Simulation summary

BaMgAu2Ga (space group I-4m2) / PET-MAD-S 1.6 (machine-learned potential) (remark: doubtful: it relaxed to a cell whose proportions differ from the given one's by over 8%) / cell volume per atom: 23.8 Å^3/atom
InAl2Se3 (space group C2/m) / rev-vdW-DF2 / cell volume per atom: 26.8 Å^3/atom
FePtCuNi2 (space group Pm) / MACE-MPA-0 (machine-learned potential) / cell volume per atom: 12.6 Å^3/atom
CdAt2 (space group Fdd2) / r²SCAN / cell volume per atom: 46.5 Å^3/atom
ScAgTiSeS3 (space group C2/m) / r²SCAN / cell volume per atom: 21.3 Å^3/atom
pyrite-type zinc diselenide (space group Pa-3) / LDA / cell volume per atom: 19.9 Å^3/atom
Mg3ZnC4N8 (space group C2) / HSE06 / cell volume per atom: 13.9 Å^3/atom
CoCu2 (space group P2/m) / r²SCAN / cell volume per atom: 11.3 Å^3/atom
Cd4SSeTe2 (space group Amm2) / PBEsol / cell volume per atom: 30.2 Å^3/atom
D03-ordered Fe3Co / r²SCAN / cell volume per atom: 11.5 Å^3/atom
CoNi4Ag3 (space group Cmmm) / PET-OMat-S (machine-learned potential) / cell volume per atom: 13.3 Å^3/atom
MgPbP2 (space group I-42d) / B3LYP / cell volume per atom: 27.3 Å^3/atom